First-principles data

Compound & Case & Functional & Remark & Result \\
\hline
an isolated pair of neutral Ge and Bi atoms & lowest electronic state found, classical scattering by the repulsive part of the potential, by centre-of-mass energy & scalar-relativistic LDA & not checked against measurements & momentum-transfer cross section (at 100 eV) 4.92 Å²; momentum-transfer cross section (at 300 eV) 3.22 Å²; momentum-transfer cross section (at 1000 eV) 1.85 Å²; momentum-transfer cross section (at 3000 eV) 1.02 Å² \\
isolated neutral S–Sc atom pair & collision treated classically, repulsive wall only, lowest state found, as a function of relative translational energy & scalar-relativistic Hartree-Fock & not checked against measurements & momentum-transfer cross section (at 100 eV) 3.40 Å²; momentum-transfer cross section (at 300 eV) 1.97 Å²; momentum-transfer cross section (at 1000 eV) 0.881 Å²; momentum-transfer cross section (at 3000 eV) 0.385 Å² \\
isolated neutral Na–Cs atom pair & collision treated classically, repulsive wall only, lowest state found, as a function of relative translational energy & scalar-relativistic LDA & not checked against measurements; the basis may hold a barely bound electron too tightly & momentum-transfer cross section (at 3000 eV) 0.526 Å² \\
isolated neutral Ar–Nb atom pair & collision treated classically, repulsive wall only, lowest state found, as a function of relative translational energy & scalar-relativistic CCSD(T) & not checked against measurements & momentum-transfer cross section (at 100 eV) 4.19 Å²; momentum-transfer cross section (at 300 eV) 2.49 Å²; momentum-transfer cross section (at 1000 eV) 1.25 Å²; momentum-transfer cross section (at 3000 eV) 0.599 Å² \\
isolated neutral K–Ga atom pair & collision treated classically, repulsive wall only, lowest state found, as a function of relative translational energy & scalar-relativistic LDA & not checked against measurements & momentum-transfer cross section (at 100 eV) 3.61 Å²; momentum-transfer cross section (at 300 eV) 2.06 Å²; momentum-transfer cross section (at 1000 eV) 1.04 Å²; momentum-transfer cross section (at 3000 eV) 0.515 Å² \\
isolated neutral Sr–Tc atom pair & collision treated classically, repulsive wall only, lowest state found, as a function of relative translational energy & scalar-relativistic r²SCAN & not checked against measurements & momentum-transfer cross section (at 100 eV) 4.66 Å²; momentum-transfer cross section (at 300 eV) 3.03 Å²; momentum-transfer cross section (at 1000 eV) 1.69 Å²; momentum-transfer cross section (at 3000 eV) 0.876 Å² \\
isolated neutral He–S atom pair & collision treated classically, repulsive wall only, lowest state found, as a function of relative translational energy & scalar-relativistic LDA & not checked against measurements & momentum-transfer cross section (at 100 eV) 1.07 Å²; momentum-transfer cross section (at 300 eV) 0.516 Å²; momentum-transfer cross section (at 1000 eV) 0.165 Å²; momentum-transfer cross section (at 3000 eV) 0.0478 Å² \\
isolated neutral Li–Ba atom pair & collision treated classically, repulsive wall only, lowest state found, as a function of relative translational energy & scalar-relativistic CCSD(T) & not checked against measurements; less sure, as one determinant describes the pair poorly & momentum-transfer cross section (at 300 eV) 1.28 Å²; momentum-transfer cross section (at 1000 eV) 0.532 Å²; momentum-transfer cross section (at 3000 eV) 0.210 Å² \\
isolated neutral Ca–Ni atom pair & collision treated classically, repulsive wall only, lowest state found, as a function of relative translational energy & scalar-relativistic CCSD(T) & not checked against measurements & momentum-transfer cross section (at 100 eV) 3.02 Å²; momentum-transfer cross section (at 300 eV) 1.83 Å²; momentum-transfer cross section (at 1000 eV) 0.998 Å²; momentum-transfer cross section (at 3000 eV) 0.495 Å² \\
isolated neutral Y–Bi atom pair & collision treated classically, repulsive wall only, lowest state found, as a function of relative translational energy & scalar-relativistic r²SCAN & not checked against measurements & momentum-transfer cross section (at 100 eV) 5.96 Å²; momentum-transfer cross section (at 300 eV) 3.72 Å²; momentum-transfer cross section (at 1000 eV) 2.09 Å²; momentum-transfer cross section (at 3000 eV) 1.14 Å² \\
isolated neutral Zn–Ba atom pair & collision treated classically, repulsive wall only, lowest state found, as a function of relative translational energy & scalar-relativistic PBE0 & not checked against measurements & momentum-transfer cross section (at 100 eV) 4.66 Å²; momentum-transfer cross section (at 300 eV) 2.90 Å²; momentum-transfer cross section (at 1000 eV) 1.63 Å²; momentum-transfer cross section (at 3000 eV) 0.862 Å² \\
isolated neutral Ar–Pt atom pair & collision treated classically, repulsive wall only, lowest state found, as a function of relative translational energy & scalar-relativistic LDA & not checked against measurements & momentum-transfer cross section (at 100 eV) 4.14 Å²; momentum-transfer cross section (at 300 eV) 2.64 Å²; momentum-transfer cross section (at 1000 eV) 1.46 Å²; momentum-transfer cross section (at 3000 eV) 0.759 Å² \\
isolated neutral S–Bi atom pair & collision treated classically, repulsive wall only, lowest state found, as a function of relative translational energy & scalar-relativistic MP2 & not checked against measurements; less sure, as one determinant describes the pair poorly & momentum-transfer cross section (at 3000 eV) 0.762 Å² \\
isolated neutral Mo–Tc atom pair & collision treated classically, repulsive wall only, lowest state found, as a function of relative translational energy & scalar-relativistic ωB97M-V & not checked against measurements & momentum-transfer cross section (at 100 eV) 4.33 Å²; momentum-transfer cross section (at 300 eV) 2.95 Å²; momentum-transfer cross section (at 1000 eV) 1.75 Å²; momentum-transfer cross section (at 3000 eV) 0.929 Å² \\
isolated neutral He–Be atom pair & collision treated classically, repulsive wall only, lowest state found, as a function of relative translational energy & scalar-relativistic LDA & not checked against measurements & momentum-transfer cross section (at 100 eV) 0.539 Å²; momentum-transfer cross section (at 300 eV) 0.186 Å²; momentum-transfer cross section (at 1000 eV) 0.0421 Å² \\
isolated neutral Si–Pt atom pair & collision treated classically, repulsive wall only, lowest state found, as a function of relative translational energy & scalar-relativistic MP2 & not checked against measurements & momentum-transfer cross section (at 100 eV) 3.91 Å²; momentum-transfer cross section (at 300 eV) 2.49 Å²; momentum-transfer cross section (at 1000 eV) 1.31 Å² \\